Simulation summary

cubic ordered Mg0.75Cd0.25O [#221], (001) plane strained biaxially by +2%, remaining dimensions unchanged by BLYP (remark: doubtful) => hole mass (harmonic mean over directions) 0.685 m_e
W2Mo2Se3Te5 [P3m1], +2% uniaxial strain along [0001], other dimensions held by DFT (LDA) => hole mass (harmonic mean over directions) 0.735 m_e
monoclinic Cd3PbS2Se2 [#8] by DFT-PBEsol (remark: doubtful) => hole mass (harmonic mean over directions) 0.744 m_e
4H-silicon carbide, (11-20)-plane biaxial strain: +2% by DFT (r2SCAN) => hole mass (harmonic mean over directions) 0.607 m_e; vs observed: unstrained SiC (4H, P63mc): hole mass = 1 m_e (300 K)
hexagonal ordered NaBeAs0.5Sb0.5 [#187] by LDA (VWN) => hole mass (harmonic mean over directions) 0.306 m_e
trigonal ZnPbSSe [#156] by vdW-DF2 (remark: doubtful: the gap is so narrow that the bands may be inverted) => hole mass (harmonic mean over directions) 0.316 m_e
Ge2ZrTiO6 [P4mm] by DFT-PBEsol => hole mass (harmonic mean over directions) 0.639 m_e
SnPtS4 [P2/m] by PBE+D3(BJ) => hole mass (harmonic mean over directions) 0.503 m_e, shear modulus (Hill average) 30.30 GPa, Young's modulus (Hill average) 74.34 GPa, Poisson's ratio (Hill average) 0.227
monoclinic Pb2Ge3C5 [#5] by DFT-PBE => hole mass (harmonic mean over directions) 0.227 m_e
rhombohedral ordered Cd0.2Zn0.8Se [#160] by DFT-PBE => hole mass (harmonic mean over directions) 0.302 m_e
PbCaTi2O6 [P4/mmm] by LAK (remark: doubtful) => hole mass (harmonic mean over directions) 1.405 m_e
orthorhombic NbBiPb2O6 [#38] by DFT (r2SCAN) (remark: doubtful) => hole mass (harmonic mean over directions) 0.853 m_e